When Nb on the Zr site (NbZr) in Zr6C2N [P-31m] (1 in 18) is calculated with DFT (r2SCAN) (remark: doubtful: the cells may differ in a second way, such as a distortion that only some of them made, so their differences needn't come from the stated change), the average DOS within approximately ±0.4 eV of the Fermi level is 0.724 states/eV per atom.
We ran DFT (PBEsol) on the (10-10) surface of MgHfN2 [R-3m] (5.5 Å film) and found that its average nearest-neighbour interatomic distance is 1.995 Å, its extent of the slab's atomic coordinates along the surface normal is 4.306 Å and its separation of the closest pair of atoms is 1.938 Å.
We ran HSE06+D3(BJ) on montroydite (HgO) [Pnma] and found that its threshold energy for strong absorption (10 per micrometer) is 3.564 eV, its reflectance at 589 nm is 17.52 %, its refractive index at 589 nm is 2.440, its extinction coefficient κ (λ = 589 nm) is 0.000, its refractive index at 193 nm is 2.178 and its extinction coefficient κ (λ = 193 nm) is 1.341. In the lab, it shows a refractive index of 2.37 (yellow).
When the (001) surface plane of NbNiGe [I4/mmm] (19.3 Å film) is calculated with optB86b-vdW (remark: doubtful: it includes the strain energy of another functional's geometry), the surface formation energy is 2.17 J/m^2.
When ordered Hf0.5Zr0.5Se3 [P-1] is calculated with r²SCAN+rVV10, the formation energy per atom is -1.21 eV atom⁻¹.
When the (11-20) surface plane of W2RuIr4Cu [P3m1] (4.1 Å film) is calculated with r²SCAN+SOC, the WF is 4.73 eV.
We ran DFT (PBEsol) on a neutral B vacancy in WB2 [R-3m] (36-atom cell, B-rich) and found that its defect formation enthalpy ΔHf is 3.76 eV.
We ran mBEEF on a neutral Ge vacancy (site 3 of 3) in Sn2Ge3Se2Te3 [R3m] (40-atom cell, from the pure elements) (remark: doubtful: it includes the strain energy of another functional's geometry) and found that its defect formation enthalpy ΔHf is -0.23 eV.